Simulation summary

* ZnGeN2 in P3m1: PET-OMat-S+D3(BJ) (machine-learned potential) formation energy -0.1 eV atom⁻¹
* SnBi2S2Te2 in #119: AM05 formation energy -0.2 eV atom⁻¹
* ReRu in Pm-3m: PBE formation energy 0.6 eV atom⁻¹
* CrCoAs2 in #26: MACE-MPA-0 (machine-learned potential) formation energy -0.2 eV atom⁻¹
* Ge9C in #160: PBEsol formation energy 0.3 eV atom⁻¹
* Si6C5Ge in #146: PET-MAD-S 1.6 (machine-learned potential) formation energy 0.0 eV atom⁻¹
* Cs2Ca2Cl5Br in #65: PET-MAD-S 1.6+D3(BJ) (machine-learned potential) formation energy -2.7 eV atom⁻¹
* Mg3Pt3As4 in #215: PBE (remark: doubtful: it includes the strain energy of another functional's geometry) formation energy -0.2 eV atom⁻¹
* Cd2VAsO7 in #12, ordered, space group C2/m, 100% unlike pairs: LDA formation energy -1.8 eV atom⁻¹
* LiAsBr4 in C2/m: PBEsol+D3 formation energy -1.2 eV atom⁻¹
* PtIrGeSi in #6: AM05 (remark: doubtful: it includes the strain energy of another functional's geometry) formation energy -0.6 eV atom⁻¹
* MnRuZn3Sn2 in #62: PBE formation energy -0.1 eV atom⁻¹